[r2SCAN+rVV10] CsSn2Br5 (I4/mcm): electron density-of-states effective mass = 1.13 mₑ, electron effective mass in the lightest direction = 0.29 mₑ, splitting between the lowest and next conduction bands at the conduction band minimum = 0.48 eV, valence-band DOS effective mass = 6.07 mₑ, minimum eigenvalue of the hole effective-mass tensor = 2.41 mₑ, largest principal effective mass of holes = 4.29 mₑ
[vdW-DF-cx] SrHgTeS (Cmc21): formation energy per atom = -1.07 eV atom⁻¹